compound  symmetry  system  functional  work function φ [eV]
PrAl2Si2  P-3m1  (10-11) surface, 6.4 Å film  PBEsol+SOC  3.7
(110) Ta3NbMo2 surface  P4/mmm  t_film = 9.1 Å  r2SCAN+SOC  4.7
(010) NbCo2B2 surface  Cmc21  t_film = 19.0 Å  DFT-r2SCAN  4.4
KRhSe2  R3m  (11-20) surface, 3.8 Å film  DFT-PBEsol  3.7
(100) GdAu2Si2 surface  I4/mmm  t_film = 4.2 Å  DFT-PBEsol  4.3
Hf2Ni4ZnGa  -  (10-10) film, about 10 Å thick, with Pt for the outermost Ni  DFT-r2SCAN  4.2
(110) Pt2Pd3Cu surface  P4/mmm  t_film = 5.8 Å  HSEsol  5.3
(100) TaNbSn surface  I4mm  t_film = 12.3 Å  DFT-PBEsol  4.0
(001) Au2Al surface  Pnma  t_film = 4.4 Å  DFT-HSE06  4.6
(11-20) Sc2N surface  R-3m  t_film = 8.0 Å  DFT-r2SCAN  3.2
(11-20) ZrTiC2 surface  R-3m  t_film = 4.8 Å  DFT-r2SCAN  3.7
Nb6Mo5Al  Immm  (001) surface, 13.6 Å film  r2SCAN+SOC  4.7
IrAl3  P63/mmc  (0001) surface, 11.6 Å film  rMS-RPBEl  3.7
Mg2LaZn2Sn2  -  (11-20)-oriented slab, with a thickness of about 9 Å, orientation given in the ordered crystal's own axes  DFT-PBEsol  3.9
(001) Ba4In2O surface  I41/amd  t_film = 7.6 Å  DFT-r2SCAN  2.5
NiCu4Al5  P4/mmm  (101) surface, 8.7 Å film  DFT-r2SCAN  4.4